Computed values

Task: estimate the r2SCAN+D3(BJ)-ATM result for ZnCd2S3 [P-3m1] (remark: without LO-TO splitting).
Answer: maximum zone-center phonon frequency (no LO-TO splitting) 295 cm^-1

Q: What does LDA give for tetragonal As₂Ca₂SSr₂ [I4/mmm]?
A: The formation energy from the elements is -1.4 eV atom⁻¹.

Q: What does r2SCAN give for wurtzite magnesium telluride [P6₃mc] ((0001) in-plane biaxial strain of +3%)?
A: The strain energy E_s is 12.19 meV atom⁻¹ and the ⟨σ_∥⟩ (tension positive) is 1.875 GPa.

Q: What does HSE06 give for tetragonal AlGaGe₂Sr [I4̄m2]?
A: The atomic volume is 22 Å^3/atom.

Task: estimate the r2SCAN result for tetragonal H₄LuY [P4/nmm] (periodic 2/2 multilayer).
Answer: formation energy from the elements -0.8 eV atom⁻¹

Task: estimate the MACE-MPA-0 (machine-learned potential) result for orthorhombic CoLa₂MnSi₆ [Amm2] ((001) in-plane biaxial strain of -1.5%).
Answer: lowest optical phonon frequency at Γ (imaginary shown as negative) 97.28 cm^-1

Q: What does r2SCAN+D3(BJ) give for rhombohedral AgCl₅Li₄ [R3m]?
A: The average high-frequency dielectric constant is 2.615, the mean long-wavelength refractive index is 1.617 and the birefringence Δn (n_e − n_o) is 0.001.

Task: estimate the WC result for Sc2MgZn [P4/mmm].
Answer: calculated E_gap 0.0 eV